DFT results

| compound | space group | system | functional | energy of substitution [eV] |
|---|---|---|---|---|
| SnAsSe3 | - | Ga-on-Sn substitution (GaSn) in a sheet, 1 out of 6 | PBEsol | 0.46 |
| GeSi5 | P-3m1, #164 | As-on-Ge substitution (AsGe), 1 out of 8 | PBE | 0.45 |